Computed values

| Crystal | System | Method | Remark | Transition level above valence band of orthorhombic Hf0.5Zr0.5O2 (+2/0) [eV] |
|---|---|---|---|---|
| an O vacancy with added 2 F near the interface of orthorhombic Hf0.5Zr0.5O2(100) on amorphous Al2O3 | 0.0 Å into the amorphous Al2O3 from interface 1 | HSE06 | one site in one model; includes a wider rearrangement of the stack; involves a charge at which the stack's own anions bond to each other; this method missed its lab check | 1.52 |